Calculated properties

Q: What does r²SCANh give for LiHgPO4 (P-42_1m)?
A: The calculated energy gap is 3.4 eV.

Q: What does r²SCAN+U give for K2Mn3(HPO3)4 (R-3m)?
A: The calculated energy gap is 4.8 eV.

Q: What does hybrid DFT (HSE06) give for ordered MgTe0.2Se0.8 (I-4m2)?
A: The calculated energy gap is 2.8 eV.

Task: estimate the hybrid DFT (HSE06) result for fluor-topaz (Al2SiO4F2).
Answer: calculated energy gap 8.1 eV

Experiment gives ZnGa2Te4 (I-4) a band gap of 1.35 eV (defect chalcopyrite, 298 K).
Q: What does DD-r²SCANH with spin-orbit coupling give for defect chalcopyrite zinc gallium telluride (I-4)?
A: The calculated energy gap is 1.6 eV.

Task: estimate the hybrid DFT (HSE06) result for Ti7Ge3O20 (Cmmm).
Answer: calculated energy gap 3.0 eV

Q: What does DD-RSH-CAM with spin-orbit coupling give for GeSiO4 (I-4)?
A: The calculated energy gap is 10.1 eV.

Q: What does hybrid DFT (HSE06) give for MgZnPtO4 (Imma)?
A: The calculated energy gap is 2.7 eV.

Q: What does DFT (r2SCAN) give for BaBS3 (P1)?
A: The calculated energy gap is 2.0 eV.

Q: What does optB86b-vdW give for CaAg (Cmcm)?
A: The calculated energy gap is 0.0 eV.

Q: What does hybrid DFT (HSE06) give for Li2HfN2 (P-3m1)?
A: The calculated energy gap is 3.0 eV.

Task: estimate the hybrid DFT (HSE06) result for Sc2S3-type lutetium sesquiselenide.
Answer: calculated energy gap 2.1 eV